Simulation summary

We ran DFT-PBEsol on Mg4Pd5Bi4 (R3m) and found that its average DOS within approximately ±0.4 eV of the Fermi level is 0.353 states/eV per atom. When a La dopant on an Y site (LaY) in YZn2Ga2 (No. 139) (20% La) is calculated with r2SCAN+rVV10+SOC (remark: doubtful: differences from other cells or methods may come from unequal k-meshes, smearings or other settings), the average DOS within approximately ±0.4 eV of the Fermi level is 0.253 states/eV per atom. When a Ga dopant on an Al site (GaAl) (site 6 of 6) in PtNiCu2Al6 (No. 156) (1 in 24) is calculated with DFT-PBEsol (remark: doubtful), the average DOS within approximately ±0.4 eV of the Fermi level is 0.200 states/eV per atom. When a neutral La vacancy defect (VLa) (8-fold site) in La5SnGe2 (No. 69) (32-atom cell) is calculated with DFT-r2SCAN, the average DOS within approximately ±0.4 eV of the Fermi level is 0.851 states/eV per atom. When the neutral O interstitial (O_i) in Sr2PdAg (No. 11) (32-atom cell) is calculated with BEEF-vdW, the average DOS within approximately ±0.4 eV of the Fermi level is 0.436 states/eV per atom. We ran DFT-r2SCAN on TiFeCoSn (F-43m) and found that its average DOS within approximately ±0.4 eV of the Fermi level is 0.709 states/eV per atom, its degree of spin polarisation around EF is 1.68 % and its largest single-site spin moment (m_max) is 1.232 μB. When H substituting for O (site 1 of 4) in HfW2TiO8 (Cmm2) (6.25% H) is calculated with DFT-PBEsol, the average DOS within approximately ±0.4 eV of the Fermi level is 0.391 states/eV per atom. When a Zn dopant on a Co site (ZnCo) (site 9 of 11) in Co11Pd3 (No. 156) (3.03% Zn) is calculated with DFT-r2SCAN, the average DOS within approximately ±0.4 eV of the Fermi level is 0.724 states/eV per atom, the degree of spin polarisation around EF is -62.87 %, the net spin magnetisation per cell is 60.11 μB and the largest single-site spin moment (m_max) is 1.933 μB. When a neutral Pd vacancy defect (VPd) (4-fold site) in Ba2Pd3AgIn4 (No. 21) (30-atom cell) is calculated with v2-sregTM, the average DOS within approximately ±0.4 eV of the Fermi level is 0.626 states/eV per atom. We ran BEEF-vdW on a vanadium dopant on a Nb site (site 1 of 2) in Nb5MoSn2 (No. 115) (5% V) and found that its average DOS within approximately ±0.4 eV of the Fermi level is 1.055 states/eV per atom. We ran DFT (LDA) on a neutral In vacancy defect (VIn) (6-fold site) in BaIn4Sb2 (No. 12) (28-atom cell) (remark: doubtful: the average over energy may be far from the value at the Fermi level itself, and can even change the other way) and found that its average DOS within approximately ±0.4 eV of the Fermi level is 0.413 states/eV per atom. We ran AM05 on a neutral Fr vacancy defect (VFr) in Fr2AgF6 (No. 225) (36-atom cell) (remark: doubtful: the average over energy may be far from the value at the Fermi level itself, and can even change the other way) and found that its average DOS within approximately ±0.4 eV of the Fermi level is 0.627 states/eV per atom. We ran DFT (LDA) on ordered Sc4.5In1.5N (No. 164) and found that its average DOS within approximately ±0.4 eV of the Fermi level is 0.809 states/eV per atom. We ran HISS on a Bi dopant on a Si site (BiSi) (next to 4 Hf, 4 Nb and 1 Zr) in HfZrNb2Si2 (No. 107) (1 in 10) and found that its average DOS within approximately ±0.4 eV of the Fermi level is 0.328 states/eV per atom. We ran DFT-HSE06 on NiAu2Zn (No. 123) (remark: doubtful) and found that its average DOS within approximately ±0.4 eV of the Fermi level is 0.230 states/eV per atom. We ran DFT-PBEsol on a neutral Cr vacancy in Ti2CrRh (P4/mmm) (32-atom cell) and found that its average DOS within approximately ±0.4 eV of the Fermi level is 0.910 states/eV per atom.